DFT results

Compound	Space group	Functional	Range-separation parameter of the model dielectric function [Å⁻¹]
Cd2Zn2TeSe3	C2	a fit to the RPA's screening (on r2SCAN's bands)	1.19